Calculated properties

revTPSS run on tetragonal Sr2CaMg3 (P4/mmm, no. 123) finished: electronic density of states near the Fermi level (within about 0.2 eV) = 0.886 states/eV per atom
r²SCAN run on CsCl-type FeSi, +1% biaxial strain in the (001) plane finished: electronic density of states near the Fermi level (within about 0.2 eV) = 0.269 states/eV per atom, strain energy = 3.576 meV atom⁻¹, half-trace of the in-plane stress tensor (compression negative) = 5.505 GPa
rMS-RPBEl run on trigonal TaPt2S3Se3 (P3m1, no. 156) finished: electronic density of states near the Fermi level (within about 0.2 eV) = 0.237 states/eV per atom
r²SCAN run on Au2AgSn (I-4m2) finished: electronic density of states near the Fermi level (within about 0.2 eV) = 0.270 states/eV per atom, Fermi velocity averaged over the Fermi surface = 9.804 10⁵ m/s, polarization-averaged intraband plasma energy = 6.512 eV, basal-plane Drude plasma energy ħω_p = 7.071 eV, c-axis unscreened plasma energy = 5.219 eV, direction-averaged resistivity scaling figure of merit (ρ_0λ) = 13.53 10⁻¹⁶ Ω m²
r²SCAN run on Ru2Al3 (I4/mmm), -1.5% biaxial strain in the (110) plane finished: electronic density of states near the Fermi level (within about 0.2 eV) = 0.235 states/eV per atom, strain energy = 7.957 meV atom⁻¹, half-trace of the in-plane stress tensor (compression negative) = -6.552 GPa
AM05 run on trigonal La2AgIn3 (P3m1, no. 156), at 6 GPa finished: electronic density of states near the Fermi level (within about 0.2 eV) = 0.551 states/eV per atom
BEEF-vdW run on orthorhombic Au5Ag (Cmmm, no. 65), -0.5% uniaxial strain along [010] finished: electronic density of states near the Fermi level (within about 0.2 eV) = 0.298 states/eV per atom, strain energy = 0.083 meV atom⁻¹, uniaxial stress (tension positive) = -0.138 GPa
HISS+SOC run on tetragonal MoRu2Ag (P4/mmm, no. 123) finished: electronic density of states near the Fermi level (within about 0.2 eV) = 0.879 states/eV per atom, Fermi velocity averaged over the Fermi surface = 4.771 10⁵ m/s
HSE12s run on tetragonal In5N4As (I-4m2, no. 119) finished: electronic density of states near the Fermi level (within about 0.2 eV) = 0.096 states/eV per atom
HISS+SOC run on trigonal In2GaAs2Sb (P-3m1, no. 164) finished: electronic density of states near the Fermi level (within about 0.2 eV) = 0.408 states/eV per atom
DFT-LDA run on orthorhombic TiMoPtAl (Pmmm, no. 47) finished: electronic density of states near the Fermi level (within about 0.2 eV) = 0.858 states/eV per atom, Fermi velocity averaged over the Fermi surface = 3.113 10⁵ m/s
GGA-PBEsol run on tetragonal SrHgIn2Ge (I4mm, no. 107) (remark: doubtful) finished: electronic density of states near the Fermi level (within about 0.2 eV) = 0.316 states/eV per atom
GGA-PBEsol run on tetragonal Nb4CuGa (I422, no. 97) finished: electronic density of states near the Fermi level (within about 0.2 eV) = 0.810 states/eV per atom, Hill shear modulus = 93.96 GPa, Young's modulus (Voigt–Reuss–Hill average) = 241.3 GPa, single-crystal elastic constant C11 = 282.5 GPa, single-crystal elastic constant C12 = 144.0 GPa, single-crystal elastic constant C13 = 134.5 GPa
SCAN+rVV10 run on tetragonal Pd3Au (I4/mmm, no. 139), -1.5% biaxial strain in the (100) plane finished: electronic density of states near the Fermi level (within about 0.2 eV) = 1.427 states/eV per atom, Fermi velocity averaged over the Fermi surface = 2.575 10⁵ m/s, strain energy = 2.179 meV atom⁻¹, half-trace of the in-plane stress tensor (compression negative) = -1.722 GPa
DFT-LDA run on orthorhombic Ag3PdCu2Sn2 (Amm2, no. 38) finished: electronic density of states near the Fermi level (within about 0.2 eV) = 0.330 states/eV per atom
BEEF-vdW run on B19 TiPt (Pmma, no. 51), +1.12% shear strain between [100] and [010] finished: electronic density of states near the Fermi level (within about 0.2 eV) = 1.095 states/eV per atom, Fermi velocity averaged over the Fermi surface = 3.190 10⁵ m/s, strain energy = 0.404 meV atom⁻¹, shearing stress (τ) = 0.715 GPa